DFT results

r2SCAN gives an O atom (bonded to 2 In and 1 Zn; 3.17 Å from the defect) at an O vacancy (charge 0; the missing O was bonded to 1 In, 1 Ga and 1 Zn; nearest metals In at 1.4 Å, Ga at 1.4 Å, Zn at 2.6 Å, Zn at 3.4 Å and Zn at 3.5 Å) in low-density a-InGaZnO4 model with ρ = 5.24 g·cm⁻³ (remark: such values missed their lab check; a learned potential made the glass; the sign means little, as η is near 1) a quadrupole coupling C_Q of ¹⁷O of 5.44 MHz and a field-gradient asymmetry η of 0.90. optB88-vdW//rev-vdW-DF2 predicts that *SiH2F2 → *SiH2F + *F on Mo3Si(110) (Si-terminated) (remark: the same calculation in rev-vdW-DF2 missed its lab check) has an activation barrier from the adsorbed reactant of 0.72 eV and an energy of the transition state relative to the gas-phase reactant of -0.62 eV. scalar-relativistic PBE0 gives an isolated pair of neutral Ag and W atoms (lowest electronic state found, relative to the separate atoms) (remark: not checked against measurements) an interaction energy (0.9 Å apart) of 407.9 eV and an interaction energy (1 Å apart) of 249.4 eV. RPBE//rev-vdW-DF2 predicts that the decomposition of chemisorbed or physisorbed HfNCl2 to surface-bound HfNCl and Cl on Hf/N-terminated HfN(100) (remark: the program warned about an electronic state) has an activation barrier from the adsorbed reactant of 1.00 eV. a collision-limit estimate on PBE0-D3(BJ) predicts that the gas-phase reaction BiMe2(NHMe) → BiMe2 + NHMe (remark: not checked against measurements) has a log10 of an upper bound on the high-pressure rate constant in s⁻¹ (200 °C) of -2.8, a log10 of an upper bound on the high-pressure rate constant in s⁻¹ (300 °C) of 1.0 and a log10 of an upper bound on the high-pressure rate constant in s⁻¹ (400 °C) of 3.6. r2SCAN gives SrRu2P2 [I4/mmm] (r2SCAN structure) a ballistic conductance per area (across the (001) plane) of 0.300 ×10¹⁵ S/m², a ballistic conductance per area (across the (100) plane) of 0.381 ×10¹⁵ S/m², a ballistic conductance per area (across the (110) plane) of 0.374 ×10¹⁵ S/m², a ballistic conductance per area (across the (101) plane) of 0.383 ×10¹⁵ S/m² and a ballistic conductance per area (across the (111) plane) of 0.372 ×10¹⁵ S/m². rev-vdW-DF2//r2SCAN+rVV10 predicts that the reaction Ge (adatom) + Ga (top layer) → Ge (top layer) + Ga (adatom) (an adatom's exchange into the top layer) on adsorbate-free GaN(11-20) (periodic surface cell, 1.14 nm²) (remark: not checked against measurements) has an activation barrier of 1.05 eV, a reverse barrier of 1.58 eV and an overall barrier (largest rise from any state to a later one) of 1.11 eV. HSE06 gives interstitial H in amorphous In-Ga-Zn oxide (In:Ga:Zn = 3:2:1) (174-atom sample no. 7, Fermi level at the conduction band minimum, against ½H2) (remark: a learned potential made the glass; not checked against measurements) a formation energy at the most stable site (charge +1) of -1.24 eV, a formation energy at the most stable site (charge -1, counting only the hydride at -1) of 1.00 eV and a formation energy at the most stable site (charge -1, as a hydroxyl beside two trapped electrons) of 0.05 eV. ωB97M-V//ωB97X-D3(BJ) gives gaseous GaMe2(AsH3) (name: (arsine)dimethylgallium) a Ga 4p share of the extra electron's orbital in the relaxed anion of 36 %, a Ga 4s share of the extra electron's orbital in the relaxed anion of 26 %, a C 2p share of the extra electron's orbital in the relaxed anion of 14 %, a H 1s share of the extra electron's orbital in the relaxed anion of 10 %, a share of the extra electron's orbital in the relaxed anion that lies outside the free atoms' occupied shells of 6 % and a root-mean-square radius of the extra electron's orbital in the relaxed anion of 2.3 Å. r2SCAN+rVV10//rev-vdW-DF2 predicts that CH2(ads) → CH(ads) + H(ads) on tetragonal MoSi2(110) (Mo/Si termination) (remark: not checked against measurements) has a reaction energy (each species adsorbed separately) of -0.59 eV. scalar-relativistic r2SCAN predicts that an isolated neutral Sr–Bi atom pair (lowest-energy electronic solution found) has a highest occupied orbital energy (1.4 Å apart) of -3.40 eV, a highest occupied orbital energy (1.5 Å apart) of -3.39 eV, a highest occupied orbital energy (1.6 Å apart) of -3.38 eV, a highest occupied orbital energy (1.8 Å apart) of -3.40 eV, a highest occupied orbital energy (2 Å apart) of -3.55 eV and a highest occupied orbital energy (2.2 Å apart) of -3.87 eV. r2SCAN ΔSCF on r2SCAN+rVV10 geometries gives a B atom (in BCl2; bonded to 2 Cl, and to N of the surface) of reacted BCl3 (split into BCl2 (on N) and Cl (on Ga)) on clean (10-10) surface of GaN (adsorbed at a surface density of 1.01 × 10¹⁴ per cm²) (remark: not checked against measurements; other products may be lower) an initial-state part of the B 1s shift (relative to B bonded to 3 Cl in gaseous BCl3) of -0.36 eV. r2SCAN+rVV10 gives wurtzite ZnO with Li on 16.7% of the cation sites and B on 16.7% of the cation sites (stress-free, one quasi-random Zn32Li8B8O48 cell, uniform polarization reversal through the layered hexagonal structure) (remark: not checked against measurements) a switching barrier of 156.2 meV per formula unit, an energy of the reversed state relative to the start, with the dopants left in place of 16.3 meV per formula unit and a spontaneous polarization (half the charge switched along c) of 89.8 μC/cm². harmonic transition-state theory on optB88-vdW//rev-vdW-DF2 predicts that the reaction CH2CC* → CHCC* + H* on Al/Rh-terminated RhAl(110) (remark: the same calculation in rev-vdW-DF2 missed its lab check on barriers) has a log10 of the forward rate constant in s⁻¹ (200 °C) of 2.2, a log10 of the forward rate constant in s⁻¹ (300 °C) of 4.1, a log10 of the forward rate constant in s⁻¹ (400 °C) of 5.4 and a log10 of the backward rate constant in s⁻¹ (300 °C, per site at unit coverages) of 6.4. r2SCAN gives an extra Ru atom in phosphosilicate glass with one P to eight Si (mean over cells' lowest sites) (remark: not checked against measurements; the glass is a bond-switching model; inside a band) a transition level above valence band (+3/+2) of -0.24 eV. DD-PBE0 on HSE06 geometries gives a vacant O site in rutile stannic oxide [P4_2/mnm] (charge +1, spin 1/2, about C2v symmetry, nucleus: Sn with 6 O at 2.05 to 2.12 Å, 3.71 Å from the atom with the most spin) (remark: the isotropic part lacks core polarization) an isotropic ¹¹⁹Sn hyperfine coupling a of -564 MHz and an axial ¹¹⁹Sn hyperfine coupling b (A∥ = a + 2b) of -13.4 MHz. optB88-vdW//rev-vdW-DF2 predicts that AlH2F* ⟶ AlH2* + F* at the Al-terminated (110) facet of γ-phase TiAl (remark: this method puts whole depositions too far uphill; a bond is so stretched that an adsorbate may be little more than its pieces) has a reaction energy (each species adsorbed separately) of 0.45 eV. r2SCAN+rVV10//rev-vdW-DF2 gives an adlayer of (CH3)3CN on Si-terminated NbSi2(10-12) (1.53 nm² cell) (remark: not checked against measurements; the surface itself rearranges; at best metastable in rev-vdW-DF2; may be far too high, as forms that rebuild the surface were set aside) a mean formation energy per adsorbate (5.2 per nm², against CH4(g), NH3(g) and H2(g)) of 4.01 eV. optB88-vdW//rev-vdW-DF2 gives the reaction TiCl4* → TiCl3* + Cl* on Si-terminated C54-TiSi2(111) precovered with 5.9 Cl per nm² (cell cross-section 1.36 nm^2) (remark: the same calculation in rev-vdW-DF2 missed its lab check on clean surfaces' barriers; the surface itself rearranges; the layer rearranges into a higher form than its reference, and a lower one may exist) an activation barrier from the adsorbed reactant of 0.61 eV. rev-vdW-DF2//r2SCAN+rVV10 predicts that the reaction Ru(PhEt)(Et-chd) → Ru(PhEt)* + Et-chd* (Ru(PhEt)(Et-chd) = (1-ethyl-1,4-cyclohexadiene)(ethylbenzene)ruthenium) at a full inhibitor layer of butanethiol (bound by BuSH → C4H9S* + ½ H2; 5.6 per nm²) on bare TiN(100) slab (simulation cell cross-section 1.78 nm²) (remark: not checked against measurements; from a constrained structure, not a true saddle; its electronic state is in doubt; the inhibitors move aside, over an unknown barrier; the reference layer relaxed to a lower form) has a transition-state energy (relative to the separated reactants) of 8.41 eV, an activation barrier (from the adsorbed state) of 8.89 eV and a shift of the transition-state energy by the inhibitor (inhibited less uninhibited surface, each at its best site) of 8.02 eV. PBEsol ΔSCF on r2SCAN+rVV10 geometries gives a surface O atom (bonded to 2 H and Hf; donating an H bond to O; 0.1 Å above the adsorbate-free surface's top heavy atom) beside reacted ZrCl4 (split into Cl3Zr (on Hf and O) and Cl (on Hf)) on hydroxylated m-HfO2(-111) slab with 2.3 singly coordinated and 2.3 bridge-bonded OH groups per nm² of surface (adsorbed at a surface density of 0.76 × 10¹⁴ per cm²) (remark: its lab check passed, but had no case like this; other products may be lower) a core-level O 1s binding energy (from the vacuum level of the adsorbate-free surface, calibrated to one measured line) of 538.65 eV and a core-level O 1s binding-energy shift (relative to the substrate's own line) of 3.30 eV. scalar-relativistic MP2 gives an isolated neutral Y–Ir atom pair (head-on approach along the lowest potential curve found, at the stated c.m. energy) (remark: not checked against measurements; lacks spin-orbit coupling, which matters here) a distance of closest approach (at 30 eV) of 1.379 Å and a distance of closest approach (at 100 eV) of 1.163 Å. LAK on r2SCAN geometries gives a Ga atom (bonded to 4 O at 1.83 to 1.87 Å) in In-Ga-Zn oxide (amorphous, 2:1:2 metal atomic ratio) (pristine structure from quench run 3) (remark: such values missed their lab check; a learned potential made the glass; the sign means little, as η is near 1) a quadrupole coupling C_Q of ⁷¹Ga of -9.0 MHz. HSE06 predicts that the O-site N dopant in amorphous InGaZnO (In/Ga/Zn = 1/2/1) (site: O, original bonds: O–Ga 1.82 Å, O–Ga 1.85 Å, O–Ga 2.09 Å) (remark: a learned potential made the glass; not checked against measurements, and a related check on crystals missed; the RPA puts such levels lower in energy; one site in one model; includes a lasting rearrangement of the glass) has a transition level below conduction band (+1/-1) of 0.55 eV. r2SCAN gives V_O in a-In-Ga-O (In:Ga = 2:1) (structure 2, 180 atoms per cell, E_F = E_C, μ = ½E(O2)) (remark: a learned potential made the glass; not checked against measurements) a formation energy at the most stable site (charge +2) of 1.71 eV and a formation energy at the most stable site (charge 0) of 2.90 eV. ωB97M-V//ωB97X-D3(BJ) gives the OH⁺ + Mo(OH)3 + 2e⁻ fragmentation channel of gas-phase Mo(OH)4 under electron impact (remark: not checked against measurements) a thermochemical threshold energy at 0 K of 16.56 eV. HSE06 predicts that the C–C complex (C(i)–C(i)) in carbon [Fd-3m] (charge +1, spin 1/2, about C2h symmetry, nucleus: C with 4 C at 1.55 to 1.65 Å, 2.4 Å from the atom with the most spin, mean of 2 alike) has a principal ¹³C hyperfine value (smallest in size) of 38.3 MHz, a principal ¹³C hyperfine value (middle in size) of 39.1 MHz, a principal ¹³C hyperfine value (largest in size) of 42.9 MHz and a core-polarization part of the isotropic ¹³C hyperfine coupling of 0.46 MHz. RPBE gives complex of one Sc atom on an Al site and one Al vacancy in Al2Sc [Fd-3m] (remark: not checked against measurements) a binding energy (positive if they attract) (Al vacancy and Sc on Al's site) of 0.37 eV. LAK + Landauer transport gives the bcc Mo(110) / 3.1 O atoms per nm² / hcp Ru(0001) junction (stacking from bottom to top, 14:15 coincidence cell, strain ≤ 1.4%, close-packed rows rotated by 11° from one crystal to the next) (remark: the same calculation in r2SCAN missed its lab check on sharp joins of pure metals; an idealized interface) a specific resistance of 1.04 fΩ m², a mean electron reflection probability (incident from the lower Mo) of 50.5 %, a mean electron reflection probability (incident from the upper Ru) of 66.4 % and a Landauer conductance per area of 0.5635 ×10¹⁵ S/m². RPBE predicts that an Ag atom occupying a Sc lattice site in L12 scandium trialuminide [Pm-3m] (remark: not checked against measurements) has an isotropic principal value of the elastic dipole (positive if it expands the crystal) of 0.9 eV. HSE06 on r2SCAN geometries predicts that a Ga atom (bonded to 4 O; 2.51 Å from the defect) at interstitial H (charge +1; as a hydroxyl; nearest metals Ga at 2.3 Å, Ga at 2.4 Å, Ga at 2.5 Å, Ga at 2.8 Å and Ga at 3.4 Å) in a-In-Ga-O (cation ratio In:Ga = 1:5) (remark: such values missed their lab check; a learned potential made the glass; includes a lasting rearrangement of the glass; the sign means little, as η is near 1) has a quadrupole coupling C_Q of ⁷¹Ga of -14.7 MHz. transition-state theory on ωB97M-V//PBE0-D3(BJ) gives the gas-phase reaction Sb(NEt2)3 + NH3 → Sb(NH2)(NEt2)2 + HNEt2 (remark: not checked against measurements; the barrier from the reactants' complex may be much higher) a log10 of the rate per molecule in s⁻¹ under 100 Pa of the co-reactant (200 °C) of -7.3, a log10 of the rate per molecule in s⁻¹ under 100 Pa of the co-reactant (300 °C) of -5.7 and a log10 of the rate per molecule in s⁻¹ under 100 Pa of the co-reactant (400 °C) of -4.5.